First-principles data

Q: What does hybrid DFT (HSE06) give for defect complex of an oxygen vacancy and an added nitrogen atom near the a-ZrO2/a-Al2O3 heterointerface (at a depth of 0.1 Å in amorphous Al2O3 from interface 1) (remark: one site in one model; this method missed its lab check)?
A: The isotropic N-14 hyperfine coupling of the atom with the most spin (charge state +4) is 45.6 MHz.

Q: What does DFT (PBEsol) give for the band of the antisymmetric C-H stretch of CH3 bonded to C (2 modes per cell) at the reacting site after the step O-H* + SiMe3(OEt) → O-SiMe2(OEt)* + CH4 on (101) surface of α-cristobalite SiO2 with 4.9 Q³ silanols/nm² (1.6 nm² surface cell) (remark: such values missed their lab check in r2SCAN+rVV10; the product may have lower forms)?
A: The harmonic wavenumber (intensity-weighted mean) is 3044 cm-1.